Calculated properties

According to rev-vdW-DF2 on r2SCAN+rVV10 geometries, an Cs adatom on substrate-free graphene with a 5/7-ring tilt grain boundary of misorientation 21.8° (remark: not checked against measurements; assumes that the spin changes freely) has an E_b for penetration through the sheet, from the landing site of 15.44 eV.